DFT results

According to DFT-PBE, a (110) slab of NaCr2S4 (P2/m) (9.0-Å-thick slab) has a mean distance to the nearest neighbour of 2.378 Å, a distance between the film's outermost nuclei of 8.008 Å and a shortest distance between two atoms of 2.236 Å.